{"formula": "Σ11 (554)/(-1-18)[1-10] asymmetric tilt grain boundary in fcc Cu", "xc": "DFT (r2SCAN)", "remark": "may depend on the cell's size", "shortest Cu-Cu contact [Å]": 2.32}